DFT results

According to r2SCAN+U, tetragonal CoCuYBaO5 [P4/nmm] has a conduction-band density-of-states effective mass of 2.2 m₀, an effective DOS Nc (T = 300 K) of 8.3e+19 cm⁻³, an energy distance to the next-lowest conduction band with the same spin orientation of 0.00 eV, an effective mass of holes of 0.92 m₀, a hole DOS mass mdh of 3.6 m₀ and a Nv at 300 K of 1.7e+20 cm⁻³.

According to r2SCAN+U, cubic perovskite potassium vanadium trifluoride has a conduction-band density-of-states effective mass of 0.54 m₀, an effective DOS Nc (T = 300 K) of 9.9e+18 cm⁻³, an energy distance to the next-lowest conduction band with the same spin orientation of 0.90 eV, an effective mass of holes of 19 m₀, a hole DOS mass mdh of 44 m₀ and a Nv at 300 K of 7.3e+21 cm⁻³.

At the r2SCAN+rVV10 level, monoclinic AgDySrSe3 [P21/m] shows a conduction-band density-of-states effective mass of 0.56 m₀, an effective DOS Nc (T = 300 K) of 1e+19 cm⁻³, a CB1–CB2 separation of 0.39 eV, an effective mass of holes of 0.83 m₀, a hole DOS mass mdh of 1.5 m₀ and a Nv at 300 K of 4.5e+19 cm⁻³.

According to r2SCAN meta-GGA, MnAlSi [Pnma] has a conduction-band density-of-states effective mass of 2.9 m₀, an effective DOS Nc (T = 300 K) of 1.2e+20 cm⁻³, a CB1–CB2 separation of 0.00 eV, an effective mass of holes of 1.3 m₀, a hole DOS mass mdh of 3.4 m₀ and a Nv at 300 K of 1.6e+20 cm⁻³.

At the r2SCAN meta-GGA level, YBi15O24 [Pm] shows a conduction-band density-of-states effective mass of 0.36 m₀, an effective DOS Nc (T = 300 K) of 5.4e+18 cm⁻³, a CB1–CB2 separation of 0.49 eV, an effective mass of holes of 4.0 m₀, a hole DOS mass mdh of 4.3 m₀ and a Nv at 300 K of 2.2e+20 cm⁻³.

According to r2SCAN+U, cubic MoCu6O8 [Pm-3] has a conduction-band density-of-states effective mass of 1.6 m₀, an effective DOS Nc (T = 300 K) of 4.9e+19 cm⁻³, an energy distance to the next-lowest conduction band with the same spin orientation of 0.49 eV, an effective mass of holes of 2.5 m₀, a hole DOS mass mdh of 4.6 m₀ and a Nv at 300 K of 2.5e+20 cm⁻³.

At the r2SCAN meta-GGA level, TiPN3 [P-1] shows a conduction-band density-of-states effective mass of 1.5 m₀, an effective DOS Nc (T = 300 K) of 4.5e+19 cm⁻³, a CB1–CB2 separation of 0.27 eV, an effective mass of holes of 1.3 m₀, a hole DOS mass mdh of 4.2 m₀ and a Nv at 300 K of 2.2e+20 cm⁻³.

At the r2SCAN meta-GGA level, Cm2ReO5 [I4/m] shows a conduction-band density-of-states effective mass of 3.1 m₀, an effective DOS Nc (T = 300 K) of 1.4e+20 cm⁻³, an energy distance to the next-lowest conduction band with the same spin orientation of 0.18 eV, an effective mass of holes of 4.3 m₀, a hole DOS mass mdh of 11 m₀ and a Nv at 300 K of 9.7e+20 cm⁻³.

According to r2SCAN+rVV10, C12H9NO4S2 [P-1] has a conduction-band density-of-states effective mass of 4.4 m₀, an effective DOS Nc (T = 300 K) of 2.3e+20 cm⁻³, a CB1–CB2 separation of 0.08 eV, an effective mass of holes of 3.2 m₀, a hole DOS mass mdh of 5.4 m₀ and a Nv at 300 K of 3.2e+20 cm⁻³.

According to r2SCAN+U+rVV10, monoclinic Fe2Tl3NaCl8 [C2] has a conduction-band density-of-states effective mass of 19 m₀, an effective DOS Nc (T = 300 K) of 2.1e+21 cm⁻³, an energy distance to the next-lowest conduction band with the same spin orientation of 0.00 eV, a hole DOS mass mdh of 17 m₀, a Nv at 300 K of 1.8e+21 cm⁻³ and an energy separation to the next valence band of the same spin of 0.00 eV.

At the r2SCAN meta-GGA level, Ca2YW2O8(AsO4) [I41/a] shows a conduction-band density-of-states effective mass of 2.6 m₀, an effective DOS Nc (T = 300 K) of 1e+20 cm⁻³, a CB1–CB2 separation of 0.00 eV, an effective mass of holes of 7.6 m₀, a hole DOS mass mdh of 11 m₀ and a Nv at 300 K of 8.8e+20 cm⁻³.

At the r2SCAN+U level, cubic ULiRb2Br6 [Fm-3m] shows a conduction-band density-of-states effective mass of 1.4 m₀, an effective DOS Nc (T = 300 K) of 4.3e+19 cm⁻³, an energy distance to the next-lowest conduction band with the same spin orientation of 0.01 eV, an energy of the opposite-spin conduction band minimum above the CBM of 0.04 eV, an effective mass of holes of 41 m₀ and a hole DOS mass mdh of 15 m₀.